Relaxed structures from a DFT study of Hf on Si's site near the interface of orthorhombic Hf0.5Zr0.5O2(100) on amorphous SiO2

They can include metastable forms and reference structures, such as a clean host or a free molecule. Learned potentials proposed many of the starting structures, and made any amorphous part.

A periodic cell (Hf26O174Si36Zr25, charge -1, net moment 1 μB), relaxed in HSE06:
261
Lattice="11.3069 0 0 0.0483 11.343 0 0 0 25.8547" pbc="T T T"
O 9.686 8.012 0.043
O 11.241 10.257 0.05
O 6.772 1.069 0.178
O 2.874 6.024 0.187
O 4.95 7.663 0.236
O 7.261 8.859 0.237
O 9.338 1.917 0.309
O 0.338 6.8 0.34
O 4.895 4.15 0.425
O 2.485 10.967 0.409
Zr 2.426 1.865 0.957
Zr 9.116 4.153 0.988
Hf 1.089 4.988 0.964
Hf 3.569 9.338 1.127
Zr 11.303 8.609 1.227
Zr 4.653 5.862 1.316
Zr 6.852 10.698 1.3
Hf 5.916 2.8 1.387
Hf 8.221 7.423 1.418
Hf 10.479 0.616 1.45
O 8.809 10.761 1.74
O 4.248 1.621 1.785
O 10.918 3.726 1.851
O 6.594 6.22 1.881
O 1.862 8.482 1.916
O 2.024 3.428 2.425
O 5.33 10.1 2.42
O 0.951 1.104 2.459
O 7.7 3.337 2.455
O 8.894 5.631 2.588
O 9.906 7.945 2.579
O 3.223 5.602 2.678
O 4.158 7.932 2.673
O 11.036 10.246 2.701
O 6.48 1.035 2.751
O 0.714 6.166 2.939
O 7.489 8.725 2.948
O 5.305 4.048 3.009
O 3.031 10.735 3.031
O 9.807 1.639 3.108
Zr 4.611 0.515 3.636
Zr 0.268 2.862 3.626
Zr 2.429 7.335 3.641
Zr 7.068 5.131 3.674
Zr 9.281 9.699 3.753
Hf 7.959 1.819 4.042
Hf 3.443 4.09 4.03
Hf 10.31 6.321 4.034
Hf 5.662 8.597 3.983
Hf 1.269 10.889 3.995
O 3.521 1.998 4.456
O 10.365 4.264 4.517
O 5.829 6.545 4.46
O 1.263 8.808 4.52
O 8.114 11.11 4.526
O 0.532 1.295 5.025
O 5.078 10.349 5.031
O 7.311 3.571 5.072
O 2.761 5.823 5.128
O 9.594 8.11 5.074
O 1.699 3.559 5.218
O 8.479 5.846 5.197
O 3.958 8.088 5.268
O 10.737 10.394 5.28
O 6.218 1.289 5.352
O 9.198 2.034 5.742
O 4.699 4.265 5.703
O 0.2 6.544 5.72
O 6.993 8.827 5.657
O 2.495 11.105 5.707
Zr 2.32 1.814 6.288
Zr 9.123 4.097 6.296
Zr 4.58 6.347 6.297
Zr 0.071 8.64 6.287
Zr 6.876 10.872 6.311
Hf 10.381 0.657 6.62
Hf 3.65 9.688 6.616
Hf 5.869 2.887 6.68
Hf 1.368 5.139 6.664
Hf 8.104 7.408 6.654
O 10.988 3.945 7.146
O 6.436 6.248 7.072
O 1.922 8.581 7.14
O 4.146 1.739 7.177
O 8.706 10.891 7.17
O 0.848 1.139 7.593
O 5.387 10.263 7.642
O 7.647 3.428 7.725
O 3.147 5.677 7.693
O 9.884 7.981 7.671
O 8.896 5.626 7.772
O 11.042 10.233 7.832
O 2.016 3.4 7.925
O 4.272 8 7.87
O 6.534 1.165 7.996
O 0.76 6.283 8.335
O 7.507 8.732 8.292
O 9.788 1.77 8.428
O 5.226 3.968 8.385
O 3.07 10.834 8.371
Zr 0.192 2.902 8.943
Zr 6.995 5.253 8.891
Zr 2.502 7.445 8.88
Zr 9.229 9.778 8.886
Zr 4.752 0.647 8.952
Hf 1.229 10.836 9.15
Hf 10.205 6.448 9.183
Hf 3.45 4.052 9.336
Hf 5.711 8.714 9.292
Hf 7.942 1.959 9.362
O 5.692 6.652 9.701
O 1.214 8.784 9.658
O 10.349 4.372 9.83
O 3.551 1.979 9.983
O 8.317 11.306 9.995
O 0.664 1.234 10.098
O 2.746 5.842 10.248
O 9.6 8.199 10.24
O 5.173 10.482 10.244
O 8.477 5.996 10.422
O 10.736 10.408 10.384
O 7.326 3.725 10.462
O 3.877 8.228 10.549
O 6.208 1.474 10.632
O 1.616 3.558 10.605
O 7.024 8.973 10.95
O 0.031 6.59 11.001
O 9.191 2.227 11.142
O 4.675 4.314 11.051
O 2.284 10.863 11.112
Zr 4.487 6.422 11.421
Zr 2.196 1.572 11.489
Zr 9.064 4.296 11.496
Zr 0.132 8.689 11.451
Hf 9.982 0.428 11.685
Zr 6.751 10.985 11.674
Hf 1.252 5.284 11.816
Hf 8.247 7.577 11.828
Hf 5.939 3.074 12.102
O 6.41 6.382 12.159
O 1.818 8.275 12.297
Hf 3.37 9.518 12.284
O 10.89 4.003 12.512
O 0.282 1.493 12.611
O 8.452 11.143 12.612
O 3.021 5.827 12.809
O 9.895 8.198 12.891
O 3.476 1.008 12.955
O 8.798 5.829 12.999
O 10.943 10.353 12.987
O 6.096 1.286 13.128
O 5.174 10.415 13.075
O 1.949 3.284 13.199
O 4.639 7.761 13.159
O 7.476 3.83 13.26
Si 0.34 2.894 13.383
O 7.302 8.305 13.531
O 4.562 3.416 13.59
Si 6.122 7.257 13.56
O 0.814 5.85 13.746
Si 4.798 0.53 13.762
Si 10.33 9.275 14.044
Si 7.829 5.188 14.148
O 2.725 9.864 14.161
Si 2.29 6.109 14.29
Si 3.177 3.493 14.362
O 6.498 6.05 14.62
O 0.315 8.713 14.819
O 11.27 2.751 14.895
O 2.883 4.867 15.149
Si 1.896 8.906 15.134
O 2.554 7.424 15.162
O 9.217 9.538 15.199
O 4.76 0.686 15.394
O 2.818 2.322 15.444
O 8.709 5.049 15.497
O 0.381 0.277 16.011
Si 11.109 1.768 16.152
O 9.499 1.663 16.287
Si 4.054 1.811 16.348
O 4.912 3.191 16.523
O 9.598 7.332 16.584
Si 9.264 8.914 16.709
O 1.828 9.499 16.658
Si 9.41 5.746 16.781
O 7.395 3.119 17.017
O 10.774 4.93 17.097
Si 0.63 10.458 17.144
O 0.469 2.539 17.407
O 10.5 9.708 17.434
Si 8.568 2.146 17.5
Si 5.991 3.576 17.648
O 7.854 9.068 17.56
O 3.706 1.348 17.872
O 6.072 5.112 18.141
O 7.915 0.857 18.185
Si 10.931 3.702 18.152
O 8.612 5.506 18.159
O 9.525 2.967 18.537
O 1.111 11.213 18.493
O 5.629 2.709 18.966
Si 7.027 8.761 18.967
Si 7.304 5.677 19.055
O 5.394 8.954 19.127
Si 4.319 1.832 19.315
O 7.212 7.229 19.363
O 0.354 4.189 19.482
O 1.031 6.78 19.682
Hf 8.392 0.136 19.901
O 10.275 0.115 20.022
Si 0.502 10.913 19.954
O 0.472 9.313 20.057
O 7.676 9.707 20.091
O 4.845 0.573 20.162
O 2.971 8.538 20.241
O 3.349 2.646 20.336
Si 0.962 5.332 20.412
O 7.414 4.905 20.474
Si 1.428 8.121 20.508
Si 4.555 8.709 20.517
O 2.468 5.002 20.833
O 1.261 0.268 21.142
O 4.958 4.513 21.149
O 8.024 1.478 21.209
O 5.091 7.431 21.343
Si 3.497 3.911 21.375
O 4.806 9.876 21.607
Si 4.734 0.123 21.722
Si 6.439 4.659 21.748
O 0.106 5.457 21.778
O 1.029 7.882 22.059
O 3.404 0.588 22.452
Si 7.199 1.775 22.523
Si 1.808 0.631 22.601
O 5.947 0.754 22.571
O 6.795 3.322 22.558
O 6.455 5.87 22.817
Si 0.423 6.611 22.876
Si 5.399 7.093 22.896
O 3.311 3.679 22.974
O 1.386 2.097 23.143
O 4.051 6.721 23.679
O 10.38 6.812 23.724
O 6.097 8.308 23.731
O 1.353 10.898 23.707
O 8.137 1.497 23.812
O 1.598 6.254 23.9
Si 2.478 2.867 24.12
Si 2.81 6.984 24.715
O 3.307 1.786 24.966
O 2.653 8.508 25.213
Si 7.956 1.935 25.333
Si 10.182 6.47 25.312
Si 5.862 8.71 25.266
Si 1.187 11.098 25.291
O 1.841 3.608 25.465
O 10.674 4.826 25.552
O 7.45 3.425 25.699
O 5.205 10.13 25.678
O 0.609 1.22 25.784
O 8.638 5.922 25.844

A periodic cell (Hf51O348Si73Zr50), relaxed in HSE06:
522
Lattice="11.3553 11.343 0 -11.2586 11.343 0 0 0 25.8547" pbc="T T T"
O -1.612 7.997 0.033
O -1.574 19.331 0.023
O -0.092 10.256 0.059
O -0.067 21.605 0.061
O 2.882 6.016 0.154
O -6.354 7.65 0.237
O 4.955 7.664 0.245
O -4.518 12.413 0.227
O 6.794 12.425 0.164
O 2.939 17.349 0.172
O 0.354 6.794 0.327
O -4.037 8.851 0.265
O 7.266 8.862 0.27
O -1.941 13.246 0.306
O 9.355 13.244 0.289
O 0.388 18.126 0.33
O -8.866 10.924 0.375
O 2.466 10.946 0.393
O -6.374 15.479 0.431
O 4.952 15.494 0.416
Hf 1.141 16.313 0.939
Zr -2.187 4.137 0.96
Hf 1.1 4.989 0.971
Zr -8.854 13.181 0.964
Zr 2.468 13.19 0.958
Zr -2.147 15.48 0.978
Hf -7.754 9.3 1.062
Hf 3.563 9.317 1.089
Zr -0.007 8.599 1.218
Zr 0.032 19.941 1.209
Zr 4.642 5.854 1.302
Zr -4.472 10.682 1.307
Zr 6.832 10.714 1.284
Zr 4.699 17.196 1.315
Hf -3.075 7.406 1.413
Hf -0.789 11.953 1.446
Hf 10.501 11.953 1.446
Hf -5.356 14.135 1.398
Hf 5.961 14.138 1.368
Hf -3.038 18.748 1.412
O -2.511 10.76 1.762
O 8.785 10.755 1.757
O -7.028 12.963 1.795
O 4.293 12.967 1.797
O -0.394 3.723 1.851
O -4.713 6.22 1.884
O 1.864 8.47 1.904
O -0.345 15.063 1.851
O -4.673 17.55 1.881
O 1.903 19.809 1.894
O -5.998 10.096 2.417
O 5.328 10.098 2.416
O 7.737 14.681 2.437
O 2.068 14.76 2.432
O 0.925 1.097 2.465
O 2.013 3.411 2.457
O 0.983 12.443 2.463
O -3.571 14.675 2.459
O -2.417 5.621 2.594
O -1.402 7.94 2.575
O -2.374 16.962 2.598
O -1.354 19.278 2.567
O 3.196 5.592 2.656
O -7.156 7.926 2.663
O 4.157 7.924 2.673
O -0.275 10.24 2.698
O 6.526 12.377 2.746
O 3.258 16.938 2.671
O -0.237 21.581 2.698
O -4.795 12.372 2.775
O 0.704 6.163 2.94
O 0.756 17.502 2.942
O -3.824 8.721 2.957
O 7.49 8.688 2.975
O 3.021 10.745 3.032
O -8.3 10.752 3.031
O -5.968 15.395 3.025
O 5.345 15.399 3.006
O -1.516 1.641 3.109
O -1.463 12.98 3.113
Zr 0.255 2.855 3.624
Zr 2.423 7.335 3.628
Zr -6.678 11.856 3.626
Zr 4.646 11.861 3.623
Zr 0.305 14.2 3.621
Zr 2.466 18.675 3.62
Zr -4.246 5.124 3.659
Zr -2.037 9.708 3.732
Zr 9.264 9.697 3.733
Zr -4.202 16.468 3.668
Hf 3.425 4.087 4.027
Hf -1.001 6.309 4.026
Hf -5.66 8.6 3.969
Hf 5.654 8.598 3.973
Hf -10.056 10.888 3.989
Hf 1.261 10.89 3.988
Hf -3.31 13.165 4.036
Hf 7.999 13.165 4.026
Hf 3.479 15.43 4.022
Hf -0.949 17.649 4.022
O -0.957 4.254 4.529
O -5.469 6.547 4.477
O 5.835 6.544 4.486
O 1.26 8.805 4.512
O -3.195 11.114 4.542
O 8.108 11.113 4.532
O -7.745 13.345 4.477
O 3.56 13.342 4.465
O -0.911 15.596 4.527
O 1.306 20.148 4.51
O 0.513 1.289 5.033
O -6.238 10.353 5.035
O 5.071 10.351 5.031
O 0.565 12.634 5.028
O 2.757 5.823 5.123
O -1.732 8.104 5.061
O -3.959 14.914 5.074
O 7.353 14.911 5.062
O 2.808 17.168 5.125
O -1.68 19.443 5.061
O 1.684 3.556 5.24
O -2.828 5.832 5.223
O 1.733 14.902 5.226
O -2.781 17.176 5.227
O -7.352 8.088 5.267
O 3.953 8.085 5.272
O -0.583 10.386 5.275
O 6.247 12.643 5.339
O -0.538 21.727 5.278
O -5.054 12.645 5.361
O 0.194 6.543 5.719
O -4.334 8.833 5.666
O 6.977 8.834 5.67
O -8.822 11.103 5.713
O 2.485 11.101 5.712
O -6.571 15.616 5.722
O 4.742 15.616 5.71
O 0.243 17.886 5.717
O -2.078 13.384 5.758
O 9.228 13.378 5.755
Zr -2.195 4.089 6.302
Zr 4.575 6.35 6.291
Zr 0.078 8.637 6.274
Zr -4.451 10.895 6.295
Zr 6.859 10.895 6.289
Zr -8.948 13.15 6.291
Zr 2.358 13.151 6.283
Zr -2.15 15.435 6.305
Zr 4.626 17.696 6.284
Zr 0.128 19.98 6.274
Hf -3.186 7.435 6.592
Hf -7.655 9.689 6.616
Hf 3.651 9.687 6.614
Hf -0.894 11.985 6.612
Hf 10.415 11.983 6.616
Hf -3.135 18.778 6.595
Hf 1.364 5.141 6.663
Hf -5.402 14.232 6.675
Hf 5.909 14.23 6.663
Hf 1.417 16.487 6.656
O -4.878 6.25 7.111
O 1.921 8.583 7.14
O -4.833 17.598 7.119
O 1.974 19.922 7.135
O -0.361 3.995 7.177
O -2.632 10.858 7.185
O 8.679 10.852 7.181
O -7.127 13.105 7.201
O 4.185 13.102 7.186
O -0.31 15.342 7.169
O 0.828 1.144 7.598
O -1.415 7.967 7.641
O 5.407 10.246 7.646
O 0.873 12.487 7.586
O -1.363 19.311 7.643
O 3.143 5.675 7.694
O -5.901 10.249 7.659
O -3.633 14.793 7.727
O 7.677 14.787 7.717
O 3.198 17.015 7.69
O -2.531 5.699 7.839
O -0.279 10.227 7.823
O -2.486 17.047 7.842
O -0.223 21.572 7.83
O 1.987 3.408 7.947
O -7.034 7.994 7.865
O 4.268 7.994 7.872
O 2.042 14.747 7.923
O -4.742 12.519 7.996
O 6.571 12.515 7.981
O 0.759 6.283 8.34
O -3.787 8.59 8.317
O 7.524 8.585 8.321
O 0.811 17.628 8.337
O -1.53 1.771 8.421
O -8.237 10.838 8.37
O 3.071 10.838 8.366
O -1.486 13.117 8.42
O -6.015 15.323 8.427
O 5.297 15.317 8.412
Zr -4.361 5.226 8.909
Zr 2.501 7.441 8.884
Zr 9.228 9.747 8.886
Zr -2.085 9.751 8.883
Zr 0.228 14.24 8.94
Zr -4.318 16.578 8.917
Zr 2.552 18.788 8.876
Zr 0.182 2.891 8.955
Zr -6.517 11.996 8.97
Zr 4.795 11.988 8.953
Hf 1.219 10.825 9.138
Hf -1.096 6.43 9.178
Hf -10.083 10.836 9.151
Hf -1.045 17.774 9.178
Hf -5.602 8.72 9.287
Hf 5.707 8.713 9.285
Hf 3.477 15.388 9.34
Hf 3.425 4.049 9.36
Hf -3.326 13.287 9.357
Hf 7.986 13.276 9.351
O 1.205 8.773 9.649
O -5.593 6.624 9.678
O 5.701 6.623 9.688
O 1.269 20.127 9.652
O -0.982 4.366 9.83
O -0.948 15.712 9.814
O -2.997 11.296 9.981
O 8.306 11.286 9.971
O -7.719 13.325 10.004
O 3.592 13.32 9.986
O 0.643 1.228 10.109
O 0.695 12.568 10.086
O -1.706 8.168 10.225
O 5.18 10.479 10.227
O 2.793 17.179 10.247
O -1.648 19.513 10.233
O 2.731 5.84 10.258
O -6.145 10.481 10.253
O -2.889 5.981 10.39
O -0.592 10.391 10.358
O -3.954 15.068 10.415
O 7.362 15.056 10.403
O -2.84 17.334 10.399
O -0.536 21.733 10.367
O -7.406 8.208 10.534
O 1.609 3.554 10.639
O 3.893 8.216 10.55
O -5.06 12.815 10.64
O 6.253 12.804 10.636
O 1.654 14.9 10.593
O -4.283 8.979 10.936
O 7.03 8.968 10.935
O 0 6.564 11.012
O 4.724 15.653 11.042
O 0.067 17.912 11.002
O -2.139 2.22 11.14
O 2.251 10.843 11.1
O -9.029 10.863 11.12
O -2.098 13.574 11.143
O -6.595 15.666 11.058
Zr 0.119 8.678 11.44
Zr 4.516 17.754 11.434
Zr 0.185 20.02 11.445
Zr -2.26 4.286 11.488
Zr 4.454 6.42 11.454
Zr -9.081 12.906 11.524
Zr 2.222 12.898 11.486
Zr -2.212 15.64 11.489
Zr -4.573 10.987 11.688
Zr 6.747 10.966 11.673
Hf -1.289 11.765 11.659
Hf 10.039 11.764 11.673
Hf -3.078 7.571 11.818
Hf 1.298 16.624 11.829
Hf -3.018 18.919 11.837
Hf 1.221 5.277 11.858
O -4.917 6.395 12.143
Hf -5.351 14.414 12.122
Hf 5.955 14.381 12.108
O 6.388 6.404 12.15
O 1.805 8.242 12.279
Hf -7.938 9.51 12.295
Hf 3.327 9.515 12.302
O 1.88 19.591 12.27
O -0.451 3.994 12.535
O -0.379 15.352 12.479
O 0.271 1.494 12.61
O -2.861 11.144 12.6
O 8.459 11.133 12.591
O 0.309 12.836 12.586
O 2.993 5.83 12.832
O 3.077 17.154 12.822
O -1.431 8.202 12.87
O -0.358 10.343 12.938
O 3.504 12.295 12.924
O -1.358 19.543 12.887
O -0.283 21.684 12.948
O -2.532 5.818 12.97
O 5.162 10.366 13.042
O -7.799 12.358 12.984
O -2.473 17.168 12.984
O -6.141 10.424 13.089
O -5.181 12.637 13.139
O 6.111 12.592 13.143
O 4.613 7.745 13.186
O -6.681 7.762 13.156
O 1.97 14.615 13.195
O -3.801 15.181 13.235
O 7.498 15.165 13.222
O 1.885 3.284 13.291
Si 0.275 2.874 13.43
Si 0.354 14.234 13.366
O -4.015 8.304 13.517
O 7.292 8.31 13.525
Si -5.196 7.259 13.556
Si 6.109 7.263 13.566
O 4.577 14.726 13.561
O -6.734 14.778 13.583
O 0.791 5.859 13.776
Si 4.815 11.807 13.75
Si -6.472 11.879 13.792
O 0.869 17.18 13.754
Si -0.997 9.295 14.011
Si -0.899 20.629 14.027
Si -3.497 5.174 14.126
Si -3.438 16.529 14.146
O -8.572 9.844 14.161
O 2.677 9.864 14.166
Si 2.266 6.138 14.323
Si 2.343 17.435 14.31
Si 3.159 3.523 14.398
Si 3.205 14.808 14.358
O -4.822 6.039 14.598
O -4.766 17.391 14.61
O 0.274 8.727 14.81
O 0.386 20.06 14.807
O -0.267 2.651 14.888
O -0.098 14.1 14.853
O -2.124 9.609 15.126
O 2.886 4.907 15.176
O 2.506 7.457 15.198
Si 1.841 8.939 15.173
O 9.247 9.611 15.156
O 2.935 16.181 15.155
O 2.609 18.753 15.175
Si 1.96 20.243 15.158
O 4.707 11.877 15.375
O -6.487 12.058 15.418
O 2.843 13.622 15.408
O -2.604 5.018 15.457
O -8.397 13.716 15.506
O -2.559 16.379 15.486
O -10.791 11.64 16.019
O 0.365 11.667 15.985
Si -0.212 1.737 16.22
Si -0.174 13.172 16.163
Si 4.037 13.031 16.32
O -1.759 13.084 16.433
Si -7.146 13.206 16.39
O 5.048 14.296 16.45
O -1.814 7.384 16.502
O -1.711 18.716 16.483
Si -2.138 8.974 16.631
O 9.602 12.801 16.619
O -6.236 14.557 16.559
Si -1.94 5.789 16.727
O 1.729 9.564 16.684
Si -1.849 17.133 16.742
Si -1.974 20.308 16.659
O 1.912 20.852 16.675
O -0.552 5.037 17.095
Si 0.513 10.525 17.147
O -0.461 16.364 17.055
O 7.512 14.26 17.178
Si 0.709 21.813 17.156
O 0.512 2.646 17.341
O 0.591 13.991 17.328
O -3.789 14.513 17.259
O -3.578 9.179 17.4
O -0.923 9.757 17.411
O -0.703 21.019 17.387
O 7.881 9.188 17.492
Si -2.589 13.566 17.724
Si 6.039 14.673 17.653
Si -5.234 14.997 17.75
O 3.595 12.641 17.835
Si 8.724 13.432 17.81
O -7.527 12.749 17.904
O 6.02 16.227 18.041
Si -0.291 3.81 18.133
O -2.793 5.545 18.058
Si -0.201 15.162 18.122
O -2.628 16.928 18.129
O -5.168 16.565 18.179
O -3.168 12.257 18.433
O -10.271 11.249 18.528
O 0.886 11.359 18.484
O -1.658 3.082 18.651
O 8.057 12.268 18.691
O -1.562 14.431 18.651
Si -4.173 5.677 18.839
O -4.583 7.199 18.809
Si -4.36 8.764 18.808
Si 7.137 8.932 18.939
O 5.584 13.843 18.96
Si -3.91 17.177 19.044
O -5.67 14.151 19.054
O 5.512 9.044 19.179
O -5.88 9.243 19.235
Si 4.204 13.074 19.298
O 0.56 4.299 19.388
O 7.384 7.404 19.351
Si -6.958 13.231 19.365
O 0.654 15.697 19.355
O 1.264 6.853 19.674
O 1.357 18.259 19.733
O 10.104 11.232 19.841
O -3.402 9.349 19.956
O 0.65 9.347 19.957
O 7.793 9.986 19.98
Si 0.537 10.943 20.003
Hf -2.79 11.205 19.997
Si 8.541 11.414 19.966
Si 0.395 22.279 19.956
O 4.562 11.756 20.129
O -6.467 11.963 20.214
O 0.587 20.71 20.161
O -3.944 5.144 20.337
O 3.316 13.97 20.334
Si 1.108 5.409 20.39
O 3.126 8.647 20.394
O -0.944 11.366 20.386
O -7.945 14.031 20.385
Si 1.212 16.781 20.382
Si 1.579 8.19 20.531
O -8.226 8.785 20.477
O -3.809 16.414 20.459
Si 4.726 8.768 20.593
Si 1.611 19.588 20.63
Si -6.62 8.895 20.657
O 2.574 5.072 20.936
O 2.684 16.4 20.884
O 1.475 11.621 21.106
O -10.401 11.82 21.169
O 5.129 15.605 21.169
O 8.287 12.269 21.291
O -6.211 15.767 21.253
Si 3.549 3.918 21.447
O 5.235 7.434 21.355
O -6.09 7.534 21.361
O -3.535 12.281 21.357
Si 3.605 15.196 21.388
Si 6.614 15.965 21.636
O 0.15 5.541 21.69
O 5.099 9.902 21.692
Si 4.785 11.471 21.71
Si -4.705 16.01 21.741
O 0.256 16.864 21.69
O -6.256 10.021 21.774
Si -6.614 11.587 21.789
O 1.048 7.958 22.05
O 1.144 19.275 22.15
O 7.355 14.639 22.167
O -8.097 11.788 22.311
O 5.936 12.399 22.345
Si 7.405 13.046 22.364
O -4.113 14.667 22.382
O 3.502 11.765 22.603
Si 1.908 11.923 22.618
Si -9.654 12.022 22.571
Si -4.163 13.08 22.563
O -5.668 12.508 22.724
O -4.848 5.762 22.782
Si 0.446 6.659 22.831
Si -5.839 7.042 22.886
Si 5.475 7.061 22.913
O -4.749 17.16 22.878
Si 0.516 17.955 22.863
O 3.333 3.658 23.036
O 3.403 14.992 22.991
O 1.33 2.152 23.179
O 1.496 13.397 23.151
O 4.139 18.046 23.644
O 4.092 6.726 23.661
O -0.9 6.807 23.705
O -10.118 10.934 23.688
O 1.291 10.875 23.698
O -0.849 18.107 23.704
O -5.111 8.203 23.771
O 6.172 8.262 23.766
O -3.227 12.766 23.848
O 8.142 12.804 23.785
O 1.621 6.272 23.851
O 1.673 17.538 23.893
Si 2.466 2.85 24.146
Si 2.565 14.186 24.128
Si 2.833 6.976 24.678
Si 2.89 18.286 24.679
O -7.999 13.067 24.968
O 3.391 13.125 25.004
O 2.674 8.496 25.194
O 2.721 19.813 25.176
Si -1.105 6.46 25.291
Si -5.416 8.677 25.267
Si 5.884 8.698 25.275
Si -10.179 11.103 25.277
Si 1.159 11.089 25.281
Si -3.337 13.259 25.35
Si 7.979 13.275 25.292
Si -1.069 17.79 25.293
O 1.86 3.587 25.513
O -0.617 4.817 25.545
O 1.896 14.927 25.465
O -0.585 16.145 25.546
O -6.087 10.1 25.652
O 5.216 10.121 25.663
O -3.828 14.757 25.704
O 7.493 14.771 25.663
O 0.578 1.222 25.805
O -2.654 5.912 25.837
O 0.649 12.557 25.786
O -2.616 17.246 25.843
